DFT results

1. Co6 Ir1 Pt1 (No. 187), neutral Co vacancy (site 1 of 2), 24-atom cell, from the pure elements: HSE06 hybrid DFT (remark: doubtful: it includes the strain energy of another functional's geometry) ΔEf 0.76 eV
2. C4 Cr1 Mo5 N6 Ta4 (No. 8), middle pair: r2SCAN meta-GGA minimum distance between the two chromium atoms 4.049 Å
3. Ag2 Al1 Ba4 Zn1 (No. 25): PET-OMat-S (machine-learned potential) formation energy from the elements -0.20 eV atom⁻¹
4. beta-WB (Cmcm), V substituting for W, 1 in 14: MACE-MPA-0 (machine-learned potential) ΔE_sub -1.23 eV
5. Pd3 Pt1 Si8 (No. 12): r2SCAN meta-GGA formation energy from the elements -0.24 eV atom⁻¹
6. Ca1 O4 Y2 (No. 63): r2SCAN meta-GGA lattice constant a 3.299 Å, b 10.99 Å, c 10.88 Å
7. Ga2Al4AsSb5 (C2), neutral Al vacancy (next to 4 Sb), 36-atom cell, from the pure elements: mBEEF (remark: doubtful: it includes the strain energy of another functional's geometry) ΔEf 3.15 eV
8. Br1 F2 K3 (No. 71), S substitutional on Br, 1 in 5: HSE06 hybrid DFT calculated widest DOS gap near the Fermi level EF 3.069 eV, calculated HOMO-LUMO gap 1.912 eV, total spin moment per cell 1 μ_B, maximum spin magnetic moment on a single atom 0.870 μ_B
9. Co1 Ir1 Sc1 Ti1 (No. 216), Nb substitutional on Ti, 1 in 8: SevenNet-l3i5 (machine-learned potential) ΔE_sub 0.86 eV
10. Cs3TaPo4 (I-43m): r2SCAN meta-GGA mean atomic volume 51.8 Å^3/atom
11. InGaS3 (Cmc21): r2SCAN+D3(BJ) formation energy from the elements -0.86 eV atom⁻¹
12. Ru2Co2NiAl5, (11-20) film, about 8 Å thick (on the ordered crystal's own axes), with Si for the outermost Al: DFT (PBEsol) (remark: doubtful) maximum spin magnetic moment on a single atom 0.167 μ_B
13. At6 Cs2 Rb1 Sc1 (No. 225), neutral native Sc interstitial, 30-atom cell, from the pure elements: DFT (PBEsol) (remark: doubtful) ΔEf 1.82 eV
14. Ni3 Rh1 Si2 (No. 26): DFT (PBEsol) bulk elastic modulus 229 GPa
15. Ca8 Mg2 Rh1 (No. 12): PET-MAD-S 1.6 (machine-learned potential) frequency of the lowest Γ-point optical mode (negative values denote imaginary frequencies) 35.77 cm-1
16. Br2 C1 Y2 (No. 166): r2SCAN+D3(BJ) (remark: doubtful) hole effective mass (harmonic mean over directions) 0.978 m₀
17. Ag5 Ba3 (No. 63): HSE06 hybrid DFT density of states within about 0.4 eV of the Fermi energy 0.412 states/eV per atom
18. Ge2 Si3 Sn1 (100) (No. 119), 4.0 Å film, hydrogen-capped: WC ionisation energy 4.58 eV
19. Hg1 S2 Sn1 (100) (No. 2), 7.5 Å film: DFT-LDA (remark: doubtful: this method may have relaxed the cell to another structure than the given one) calculated minimum direct band gap 0.817 eV
20. C2 N2 Nb1 Zr3 (No. 187): r2SCAN meta-GGA lattice constant a 3.193 Å, c 10.93 Å
21. Ba4Cu8Te5Se3 (Pm): DFT (PBEsol) (remark: doubtful) average distance from Se to its 4 nearest neighbors 2.502 Å
22. Ba4CaAg (P4/mmm): DFT (PBEsol) frequency of the lowest Γ-point optical mode (negative values denote imaginary frequencies) 27.51 cm-1
23. C6 Mn23 (No. 225), Co substitutional on Mn (3-fold site), 1 in 23: DFT (PBEsol) (remark: doubtful) density of states within about 0.4 eV of the Fermi energy 1.133 states/eV per atom, DOS spin polarization near EF 5.36 %, total spin moment per cell 8.404 μ_B, maximum spin magnetic moment on a single atom 1.812 μ_B
24. lead metagermanate (PbGeO3) (No. 221): vdW-DF3-opt2 density of states within about 0.4 eV of the Fermi energy 0.225 states/eV per atom, modulus of rigidity (Hill average) 107.3 GPa, Hill-averaged Young's modulus 265.8 GPa, C11 267.2 GPa, C12 120.0 GPa, C44 138.2 GPa